Formula	Method	Interface energy [J/m2]
ErGa3 on β-Ga2O3(100)	r2SCAN meta-GGA	-1.53
TaN on top of CdSe (10-10)	r2SCAN meta-GGA	0.05
AuPb2 on top of 4H-SiC (0001)	r2SCAN meta-GGA	1.71
Fe on top of CdTe (001)	r2SCAN meta-GGA	1.42
V on top of Ga2AsSb (110)	r2SCAN meta-GGA	0.57
Nb on InGaP2(110)	r2SCAN meta-GGA	-0.85
C49-TiSi2 on top of In2AsP (110)	r2SCAN meta-GGA	0.43
MnSi on top of β-Ga2O3 (100)	r2SCAN meta-GGA	1.80
ErSb on top of ZnO (000-1)	r2SCAN meta-GGA	-2.36
Co2Si on top of Si (100), with As segregated at the interface	r2SCAN meta-GGA	0.56
Ni on top of β-Ga2O3 (-201)	r2SCAN meta-GGA	1.87
NiSb on InAlAs2(001)	r2SCAN meta-GGA	0.82
Er2Pt on top of Ga2AsP (001)	r2SCAN meta-GGA	-0.86
TaN on InAs(110)	r2SCAN meta-GGA	0.87
Co2Si on Si(111), with segregated Zr	r2SCAN meta-GGA	0.12
ScSb on top of Si (111)	r2SCAN meta-GGA	0.57
MoN on GaAs(110)	r2SCAN meta-GGA	1.24
AuSn on AlGaAs2(110)	r2SCAN meta-GGA	0.65
ErPt3 on top of 4H-SiC (000-1)	r2SCAN meta-GGA	0.98
Ni on top of Ge (100)	r2SCAN meta-GGA	0.24
Lu3Si5 on AlGaN2(0001)	r2SCAN meta-GGA	0.20
MoN on top of AlSb (001)	r2SCAN meta-GGA	-0.14
Ni2In on top of GaN (000-1)	r2SCAN meta-GGA	1.39
Ni2In on top of 4H-SiC (000-1)	r2SCAN meta-GGA	0.85
TiFe2Ga on CdSe(000-1)	r2SCAN meta-GGA	-0.23
TaN on top of InGaAs2 (110)	r2SCAN meta-GGA	0.88
La4Rh3 on top of AlGaSb2 (110)	r2SCAN meta-GGA	-0.88
Ni2In on top of AlGaAs2 (110)	r2SCAN meta-GGA	0.72
Yb3Si5 on top of AlSb (001)	r2SCAN meta-GGA	0.74
YRh5 on top of 6H-SiC (000-1)	r2SCAN meta-GGA	-0.55
Co2Si on top of Si (110), with C segregated at the interface	r2SCAN meta-GGA	0.87
NbN on CdSe(0001)	r2SCAN meta-GGA	0.73